DFT results

Within PBEsol + Boltzmann transport with a constant mean free path, D019 Ir3W (r2SCAN structure) (remark: the same calculation in r2SCAN missed its lab check; a component's sign depends on the scattering that is assumed) is found to have an ordinary RH at 295 K (H ∥ a, low-field limit, negative if electron-like) of -0.632 ×10⁻¹⁰ m³/C, a normal Hall coefficient at 295 K in a weak magnetic field parallel to c (negative for n-type conduction) of 2.97 ×10⁻¹⁰ m³/C and an orientationally averaged weak-field ordinary Hall coefficient at 295 K of 0.569 ×10⁻¹⁰ m³/C.
The ligand transfer F* + Sn(acac)2 → acac* + SnF(acac), which hands acac to a top Al atom (originally bonded to 5 F) on (01-12) surface of α-AlF3 at its pentacoordinate site (1.92 nm² cell) was studied in RPBE//r2SCAN+rVV10 (remark: r2SCAN+rVV10 missed its lab check on barriers; a higher saddle may lie on the way; a lower path may exist; the saddle covers only a later part of the step; the saddle may be that of another motion), where its activation barrier relative to the initial state equals 0.61 eV, its apparent activation barrier relative to the separated reactants equals 0.23 eV and its effective activation energy Ea,eff (largest uphill climb from any state to a later one, desorption included) equals 0.61 eV.
Within HSE06 on r2SCAN geometries, Bi on Ge's site at the 30° Shockley partial in Ge (Fd-3m) (Burgers vector 1/6⟨112⟩, line along ⟨110⟩, glide plane (111), core structure: glide set, with its core atoms paired along the line, one defect per 16.1 Å of line) (remark: not checked against measurements; an electronic state is unsure) is found to have a ground-state charge of the core-segregated defect with EF at the middle of the band gap of 1 e, a stable q (bulk site, EF − EV = Eg/2) of 1 e and a charge transition level ε(+1/0) at the dislocation core, relative to the bulk VBM of 0.49 eV.
Within PBEsol, diffusion of titanium-site zirconium via titanium vacancies in α-Ti (path: the lowest for long-range travel) is found to have a migration barrier Em of 0.62 eV.